Calculated properties

Calculations on HfO₂ with the monoclinic P21/c structure, Al acceptors on 6.25% of the cation sublattice, O-site vacancies (1.56%) providing charge compensation (0% biaxial strain relative to the polar phase's (111) plane, lowest-energy orientation for this phase, one Hf₃₀Al₂O₆₃ SQS cell) with r2SCAN+rVV10 (remark: the monoclinic phase is strongly distorted) yield a density of 9.636 g/cm³ and an effective polar phonon frequency of 266 cm⁻¹.
With r2SCAN+rVV10, we obtain for wurtzite AlN with In on 33.3% of the cation sites ((0001) film at -1% biaxial strain, one quasi-random Al32In16N48 cell) a density of 4.976 g/cm³, an effective polar-mode frequency perpendicular to the c-axis of 600 cm⁻¹ and an effective polar phonon frequency for E ∥ c of 561 cm⁻¹.
Calculations on Al randomly substituted for Rh in rhodium aluminide (RhAl) in Pm-3m (2.8 defects per 100 lattice sites, i.e. 6% of the Rh sublattice) with GGA-PBEsol yield a density of 7.86 g/cm³ and a volume change relative to the perfect crystal with the same number of lattice sites (uncertainty at least 0.5 percentage points) of 1.2 %.
With rev-vdW-DF2, we obtain for solid Ru(C5H4F)2 (C5H4F has SMILES Fc1cc[cH-]c1) (molecular crystal, sp. gr. P21/c, Z(primitive) = 4, assumed isotypic with the Fe analogue) a density of 2.205 g/cm³, a cell edge length parallel to the unique axis of 10.555 Å and a frequency of the lowest optical mode at the Γ point of 35 cm⁻¹.
With rev-vdW-DF2, we obtain for solid W(C12H10N3)2(NtBu)2 (C12H10N3 has SMILES c1ccc(N=N[N-]c2ccccc2)cc1) (molecular crystal, sp. gr. P-1, Z(primitive) = 2) a density of 1.528 g/cm³.
With PBEsol on rescaled r2SCAN cells, we obtain for Ta₂N (amorphous) (non-spin-polarized DFT) (remark: not checked against measurements; a learned potential made the glass) a density of 15.10 g/cm³.
With GGA-PBEsol, we obtain for antisite disorder in Al2Lu in Fd-3m (long-range order parameter 0.01, where 1 is ordered and 0 random) (remark: the lattice partly rebuilt itself on relaxing; a cell changed shape, which a film might not allow) a density of 6.24 g/cm³ and a volume change relative to the perfect crystal with the same number of lattice sites (uncertainty at least 0.5 percentage points) of 7.1 %.
With r2SCAN+rVV10, we obtain for orthorhombic Pca2_1 ZrO₂ doped with Ge on 3.12% of the cation sites, with uncompensated vacancies on 1.56% of the O sites (σ = 0, single SQS configuration, Zr₃₁GeO₆₃) a density of 5.969 g/cm³ and an effective polar phonon frequency of 301 cm⁻¹.
Calculations on Ca-doped, O-deficient tetragonal Hf₀.₅Zr₀.₅O₂ (P42/nmc) with Ca on 6.25% of cation sites and compensating vacancies on 3.12% of O sites (+2% biaxial strain relative to the polar phase's (111) plane, lowest-energy orientation for this phase, one Hf₁₅Zr₁₅Ca₂O₆₂ SQS cell) with r2SCAN+rVV10 (remark: the tetragonal cell is distorted, and is tetragonal only on average) yield a density of 7.790 g/cm³ and an effective polar phonon frequency of 243 cm⁻¹.
With r2SCAN+rVV10, we obtain for t-phase (P42/nmc) Hf₀.₅Zr₀.₅O₂ with Sn dopants on 6.25% of cation sites and non-charge-compensating vacancies on 3.12% of O sites (σ = 0, single SQS configuration, Hf₁₅Zr₁₅Sn₂O₆₂) a density of 8.188 g/cm³ and an effective polar phonon frequency of 212 cm⁻¹.
Calculations on Y:Hf₀.₅Zr₀.₅O₂, monoclinic P21/c, with Y on 6.25% of cation sites, compensating V_O on 1.56% and uncompensated V_O on 3.12% of O sites (σ = 0, single SQS configuration, Hf₁₅Zr₁₅Y₂O₆₁) with r2SCAN+rVV10 (remark: only r2SCAN+rVV10 found the lowest electronic state) yield a density of 7.717 g/cm³.
With rev-vdW-DF2, we obtain for solid C22H49N3Si3 (SMILES C[Si](C)(C)N(C(=NC1CCCCC1)N([Si](C)(C)C)[Si](C)(C)C)C1CCCCC1) (molecular crystal, space group P-1, 2 formula units per primitive cell) a density of 1.097 g/cm³ and a frequency of the lowest optical mode at the Γ point of 23 cm⁻¹.
With r2SCAN+rVV10, we obtain for Hf₀.₅Zr₀.₅O₂:(Y,Nb) in the polar Pca2₁ phase, on 12.5% and 12.5% of cation sites respectively (σ = 0, single SQS configuration, Hf₁₂Zr₁₂Y₄Nb₄O₆₄) a density of 7.642 g/cm³ and an effective polar phonon frequency of 294 cm⁻¹.
With r2SCAN+rVV10, we obtain for polar Pca2₁ Hf₀.₅Zr₀.₅O₂ containing Pb on 6.25% of cation sites together with compensating O-site vacancies on 3.12% of O sites (σ = 0, single SQS configuration, Hf₁₅Zr₁₅Pb₂O₆₂) a density of 8.356 g/cm³ and an effective polar phonon frequency of 298 cm⁻¹.
With r2SCAN+rVV10, we obtain for polar orthorhombic (space group No. 29) HfO₂ co-substituted with Gd (6.25% of cation sites) and Si (3.12% of cation sites) plus compensating O-site vacancies (1.56% of O sites) (σ = 0, single SQS configuration, Hf₂₉Gd₂SiO₆₃) a density of 10.103 g/cm³ and an effective polar phonon frequency of 296 cm⁻¹.
With r2SCAN+rVV10, we obtain for Hf₀.₅Zr₀.₅O₂ with the monoclinic P21/c structure, B acceptors on 6.25% of the cation sublattice, O-site vacancies (1.56%) providing charge compensation (σ = 0, single SQS configuration, Hf₁₅Zr₁₅B₂O₆₃) a density of 7.602 g/cm³ and an effective polar phonon frequency of 356 cm⁻¹.